DFT results

the gas-phase reaction Hf(NHMe)(NMe2)3 → Hf(NMe2)3 + NHMe; a collision-limit estimate on ωB97M-V//PBE0-D3(BJ) (remark: not checked against measurements); log10 of an upper bound on the high-pressure rate constant in s⁻¹ (200 °C) -27.2; log10 of an upper bound on the high-pressure rate constant in s⁻¹ (300 °C) -19.2; log10 of an upper bound on the high-pressure rate constant in s⁻¹ (400 °C) -13.6
gaseous Mo(NtBu)H⁻, triplet, anion of: (tert-butylimido)hydridomolybdenum; ωB97X-D3(BJ) (remark: a ground state's spin is unsure); Mo-N distance 1.740 Å; Mo-H distance (center to ligand) 1.831 Å; H-Mo-N angle 140 degrees
TiO2:Mg,Ta (α-PbO2 type, 1 Mg_Ti + 2 Ta_Ti per 16 f.u.), most stable configuration found, fully relaxed cell, C2 symmetry; r2SCAN+rVV10 (remark: not checked against measurements; the α-PbO2-type cell's phonons weren't tested); mean bond length of Ti 1.941 Å; effective coordination number of Ti 5.5; mean bond length of Mg 2.052 Å; effective coordination number of Mg 5.9; mean bond length of Ta 1.968 Å; effective coordination number of Ta 5.7
thermal ALD of Mo on Mo(110) from MoO2F2, then N2H4, doses: 10 Pa for 2 s then 100 Pa for 10 s, with 5 s purges; a mean-field microkinetic model on rev-vdW-DF2 (worse than guessing on published processes) (remark: this model missed its lab check; saturation is unsure, as dense layers rebuild the surface; no growth of Mo, with solid MoN favoured; that may be false, as this functional puts deposition too far uphill); net Mo growth per cycle (200 °C) 0.00 atoms/nm²; net Mo growth per cycle (300 °C) 0.00 atoms/nm²; net Mo growth per cycle (400 °C) 0.00 atoms/nm²
BAs (F-43m), antiphase domain boundary on (110), laterally shifted from the ideal geometry, under 2% biaxial tension in the fault plane, 30 Å between periodic faults; HSE06 on r2SCAN geometries (remark: not checked against measurements); calculated band gap narrowing 0.304 eV; valence band edge relative to the perfect crystal's 0.021 eV; conduction band edge relative to the perfect crystal's -0.284 eV; calculated band gap without the fault 1.686 eV
monoclinic P21/c HfO2 with 3.12% cation-site Ca doping and 1.56% of O sites vacant for charge compensation, +3% biaxial strain relative to the polar phase's (111) plane, lowest-energy orientation for this phase, one Hf31CaO63 SQS cell; r2SCAN+rVV10; mean Bader charge of Ca 1.57 e; mean Bader charge of Hf 2.72 e; mean Bader charge of O -1.36 e
gas-phase dissociation Ru(allyl)Br⁺ → Ru(allyl)⁺ + Br; ωB97M-V//ωB97X-D3(BJ) (remark: not checked against measurements; a ground state's spin is unsure); dissociation energy at 0 K 2.08 eV
ZnO, Li on the Zn site neighboring a missing O atom, charge -1, atom: Zn with 3 O at 2.02 Å and 2 Zn at 2.67 to 2.68 Å, 1.7 Å from the defect; HSE06 ΔSCF on r2SCAN geometries (remark: such values missed their lab check, which had only other elements); core-level Zn 2p binding-energy shift (relative to the perfect crystal) -0.17 eV
first intermediate in the aqueous cleavage of the Si-O bond of Si(OH)3-OAl(OH)3⁻ (a cluster model of a silicate of Al) by HF, 3 further explicit waters, etchant at 1 mol/L, associative path; at this point: adduct; B3LYP-D4/C-PCM; Si-O distance (bond to the leaving group) 1.630 Å; Si-F distance (new bond) 1.858 Å; angle between the new bond and the bond to the leaving group 90 degrees
H diffusion toward the bulk at the Si-terminated IrSi(011) surface, axes b < a < c, 1.3 H atoms/nm², from its most stable site on the surface to that up to 2.15 Å deep; RPBE on rescaled rev-vdW-DF2 geometries (remark: not checked against measurements); overall barrier (without zero-point energy) 1.37 eV
SiF3CH3* → CH3* + SiF3* on Si-terminated CoSi2(111); RPBE//rev-vdW-DF2; energy of the transition state relative to the gas-phase reactant 2.56 eV
homogeneous gas-phase protolytic reaction between BBr3 and HI producing BBr2I and HBr; transition-state theory with Eckart tunneling on CCSD(T)//ωB97X-D3(BJ) (remark: the same calculation in ωB97M-V missed its lab check on rates; its basis overbinds saddles with such heavy atoms, so the barrier is probably too low); log10 of the rate constant in cm³ molecule⁻¹ s⁻¹ (100 °C, high-pressure limit) -25.7; log10 of the rate constant in cm³ molecule⁻¹ s⁻¹ (200 °C, high-pressure limit) -23.0; log10 of the rate constant in cm³ molecule⁻¹ s⁻¹ (300 °C, high-pressure limit) -21.2; log10 of the rate constant in cm³ molecule⁻¹ s⁻¹ (400 °C, high-pressure limit) -19.9